First-principles data

r2SCAN gives tetragonal GaIn$_{2}$Sc$_{3}$ [P4/mmm] a field gradient Vzz (In) of -12.6 ×10²¹ V/m², a field gradient's asymmetry (In) of 0.00, a quadrupole coupling size (In) of 236 MHz, a highest NQR line (In) of 39.3 MHz, a field gradient Vzz (Ga) of -8.98 ×10²¹ V/m² and a field gradient's asymmetry (Ga) of 0.00.